DFT (r2SCAN) predicts that rhombohedral Ba4Nb2TeO12 [R3m] has a calculated min. direct gap (incl. SOC) of 3.38 eV.